Calculated properties

When Mo on Ni's site in amorphous Ni50Ta50 (mean over sites) is calculated with RPBE on r2SCAN geometries (remark: the same calculation in r2SCAN missed its lab check; a learned potential made the glass; only 1 site gave a value; sites were chosen for an easy hop of the host's atom), the activation energy of the vacancy hop relative to Ni's own (barrier difference less binding) is -0.05 eV.